First-principles data

LiNbO3 (LN) (R3c), LiNbO3-type structure, in tension along [0001], other stresses relaxed; DFT-r2SCAN (remark: not checked against measurements; in r2SCAN an instability sets in before the peak); engineering tensile strain at peak stress 20 %